Calculated properties

Crystal & Symmetry & Functional & Calculated bandgap [eV] \\
\hline
MgInSbTe & R3m & G0W0 with spin-orbit coupling & 1.12 \\